Simulation summary

LAK on r²SCAN geometries predicts that an O atom (bonded to 3 In at 2.07 to 2.15 Å) in a-In-Zn-O (cation ratio In:Zn = 2:1) (non-defective cell, melt-quench realization 1) (remark: such values missed their lab check; a learned potential made the glass) has a NQCC C_Q for ¹⁷O of 2.50 MHz.
r2SCAN meta-GGA gives an O atom (bonded to 1 In and 2 Zn; 2.81 Å from the defect) at an O vacancy holding one H (charge -1; as H on metal; the missing O was bonded to 2 Ga and 1 Zn; nearest metals Zn at 1.7 Å, Ga at 1.7 Å, Ga at 2.9 Å, Ga at 3.5 Å and In at 3.8 Å) in low-density a-InGaZnO4 (ρ = 4.75 g/cm³) (remark: such values missed their lab check; a learned potential made the glass; metals trap two of the electrons, and in HSE06 such forms are almost never as stable as charge +1) a NQCC C_Q for ¹⁷O of 5.63 MHz and a quadrupolar asymmetry of 0.12.